1. aqueous half-reaction [TeOF5]⁻ + 2 H⁺ + 2 e⁻ ⇌ [TeF5]⁻ + H2O: r²SCAN-D4/SMD//B3LYP-D4 with no outer waters (remark: the same calculation in ωB97M-V/SMD missed its lab check; the method's mean absolute error on like measurements is 0.26 V) standard reduction potential vs. SHE 1.22 V
2. 3C-SiC (space group F-43m) doped with 1.8×10²¹ cm⁻³ Bi occupying 3.7% of the Si sites, regularly spaced neutral dopants, constrained to the pristine r2SCAN cell: r2SCAN meta-GGA (remark: the same calculation in HSE06 missed its lab check) relative shift in the optical (conductivity) effective mass caused by the spin–orbit interaction (undoped host, rigid-band model, matched electron concentration) 0.0 %
3. amorphous indium gallium oxide (2:1 In:Ga) with one O replaced by N, O site originally coordinated by Ga (1.83 Å) and two In (2.03 and 2.11 Å): r2SCAN meta-GGA (remark: a learned potential made the glass; not checked against measurements, and a related check on crystals missed; a single hole may be bound too weakly; one site in one model) (+/0) thermodynamic transition level below the conduction band edge 0.58 eV, (0/-) thermodynamic transition level below the conduction band edge 0.18 eV, (+/0) thermodynamic transition level above the valence band edge 0.95 eV, (0/-) thermodynamic transition level above the valence band edge 1.36 eV
4. MgO, $\mathrm{N_{O}}$ center, charge 0, spin 1/2, about D3d symmetry, nucleus: Mg with 5 O at 2.07 to 2.12 Å and 1 N at 2.14 Å, 2.14 Å from the atom with the most spin, mean of 6 alike: DD-PBE0 on HSE06 geometries (remark: the isotropic part lacks core polarization) ²⁵Mg Fermi contact term a$_{iso}$ -0.55 MHz, axial component b of the ²⁵Mg hyperfine tensor (A$_{∥}$ = A$_{iso}$ + 2b) -0.89 MHz
5. SiHN(CH$_{3}$)$_{2}$ adsorbed on the (010) surface of NiSi with mixed Ni/Si termination (lattice parameters b < a < c): RPBE//rev-vdW-DF2 (remark: the same calculation in rev-vdW-DF2 missed its lab check) E$_{f}$ (vs. CH$_{4}$(g), NH$_{3}$(g), SiH$_{4}$(g), H$_{2}$(g)) 1.24 eV
6. CoCp(CO)2 adsorbed on Co/Si-terminated CoSi2(110): rev-vdW-DF2 longest C-O bond length in the adsorbate 1.17 angstrom
7. reaction Mo(Cp)* → Mo* + (Cp)* on Mo(321): r²SCAN+rVV10//rev-vdW-DF2 (remark: this method puts whole depositions too far uphill) reaction energy with each species adsorbed separately -0.15 eV
8. Ge(100)-(2×1), with one Br on each dimer atom, etch step (*Ge)2(*GeBr)GeBr + HBr(g) → (*Ge)(*GeBr)GeBr2 + *GeH (HBr breaking the Ge-Ge back bond), 1.28 nm² cell: transition-state theory on rev-vdW-DF2//r²SCAN+rVV10 (remark: r2SCAN+rVV10 missed its lab check on barriers; a higher saddle may lie on the way; a lower path may exist) log base 10 of the number of barrier crossings per second per open site from the gas at 25 °C and 1 Torr -19.9, log base 10 of the number of barrier crossings per second per open site from the gas at 250 °C and 1 Torr -10.2, log base 10 of the number of barrier crossings per second per open site from the gas at 600 °C and 1 Torr -5.0, log10 k (k in s⁻¹, reaction from the adsorbed state, 25 °C) -13.8, log10 k (k in s⁻¹, reaction from the adsorbed state, 250 °C) -3.1